Calculated properties

ωB97M-V//r2SCAN+rVV10 run on amorphous SiO2 with 4.1 OH per nm², reaction [C6H4N3]* + Ru(EtCp)2 → EtCp* + [C6H4N3]Ru(EtCp) (Ru(EtCp)2 = bis(ethylcyclopentadienyl)ruthenium) at a full inhibitor layer of benzotriazole (bound by benzotriazole + OH* → C6H4N3* + H2O; 2.1 per nm²), 1.45 nm² cell (remark: not checked against measurements; one patch of a glass that a learned potential made; the slab has a lower form) finished: overall reaction energy, separated reactants to separated products = 2.93 eV
HSE06 on r2SCAN geometries run on low-density amorphous InGaZnO4 (5.24 g/cm³), Zn atom (bonded to 3 O; to 4 O without the defect; 2.25 Å from the defect) at an O vacancy (charge +2; the missing O was bonded to 1 In, 1 Ga and 1 Zn; nearest metals Zn at 2.2 Å, Ga at 3.0 Å, Zn at 3.4 Å, In at 3.4 Å and Zn at 3.4 Å) (remark: such values missed their lab check; a learned potential made the glass; the structure isn't a minimum in HSE06; includes a lasting rearrangement of the glass) finished: ⁶⁷Zn NMR quadrupolar coupling parameter C_Q = 55.4 MHz
DFT-r2SCAN run on HCl-treated Si(111) (starting termination of one H per top Si, uptake of 2.6 HCl per nm²), recoil ejection of SiCl3 from the surface, surface-normal impulse toward the vacuum on all of SiCl3, linked to the slab by 1 Si–Si bond, its Si located 0.82 Å below the uppermost atom, 1.15 nm² cell at 0 K (remark: this method missed its lab check on differences between elements' cohesive energies) finished: rigid separation energy of neutral SiCl3 from the surface (no atoms relaxed) = 2.84 eV
DD-RSH-CAM run on AlSb, Ge-on-Al substitution (remark: this method missed its lab check) finished: upper limit of the stable charge-state range = 1 e, lowest charge state that is stable = -1 e
RPBE ΔSCF on r2SCAN+rVV10 geometries run on clean (0001) surface of ruthenium, B atom (in B2H5; bonded to 3 H and B, and to 2 Ru of the surface) of reacted B2H6 (split into B2H5 (on Ru) and H (on Ru)), at a coverage of 0.99/nm² (remark: its lab check passed, but had no case like this; other products may be lower) finished: B 1s binding energy (referenced to the Fermi level, calibrated to one measured line) = 189.32 eV
r2SCAN+rVV10 run on free-standing (111) slab of monoclinic (P21/c) HfO2 with 10 cation layers, adsorbate-free (remark: not checked against measurements) finished: cation layer 1 effective coordination number (layers numbered from the surface, mean of top and bottom) = 5.6, cation layer 2 effective coordination number (layers numbered from the surface, mean of top and bottom) = 6.7, cation layer 3 effective coordination number (layers numbered from the surface, mean of top and bottom) = 6.75, cation layer 4 effective coordination number (layers numbered from the surface, mean of top and bottom) = 6.8, cation layer 5 effective coordination number (layers numbered from the surface, mean of top and bottom) = 6.8
DD-RSH-CAM run on zincblende AlP, Be-on-Al substitution (remark: this charge state isn't settled) finished: minimum Be–P interatomic distance in charge state 0 = 2.21 Å, Be dopant offset from the lattice site at q = 0 = 0.01 Å
transition-state theory on optB88-vdW//r2SCAN+rVV10 run on OH- and NH-terminated β-Si3N4(0001) (6.0 OH/nm², 6.0 NH/nm²), reaction O-H* + Ru(EtCp)(NC4H4) → O-Ru(EtCp)* + pyrrole (Ru(EtCp)(NC4H4) = (ethylcyclopentadienyl)(pyrrolyl)ruthenium), 1.50 nm² slab cell, gas phase at 10 Pa (remark: r2SCAN+rVV10 missed its lab check on sticking probabilities; the slab has a lower form) finished: log10 of the net rate per site in s⁻¹ at 150 °C, for this reaction in the absence of competing ones = -4.0, log10 of the net rate per site in s⁻¹ at 250 °C, for this reaction in the absence of competing ones = -2.5, log10 of the net rate per site in s⁻¹ at 350 °C, for this reaction in the absence of competing ones = -1.5, log10 of the net rate per site in s⁻¹ at 450 °C, for this reaction in the absence of competing ones = -1.1
DFT-PBEsol run on polar orthorhombic (Pca21) HfO2 with Sr on 3.12% of the cation sites and compensating vacancies on 1.56% of the O sites, (001) film at -3% biaxial strain, one quasi-random Hf31SrO63 cell (remark: not checked against measurements) finished: unit-cell edge length a = 5.083 Å, lattice parameter b = 4.872 Å, unit-cell dimension along the c axis = 5.173 Å
DFT-PBEsol run on bare Mo(110), band of the skeletal bend at S bonded to C and three Mo (mixed with the Mo-S stretch of S bonded to C and three Mo; skeletal bend at Mo bonded to 10 Mo and S; one mode per cell) at the reacting site after the step EtSH → SEt* + H* (EtSH dissociates at a bond to H), 1.1 nm² cell (remark: not checked against measurements; the product may have lower forms) finished: IR intensity per cell from the dynamic dipole normal to the surface = 0.0 km/mol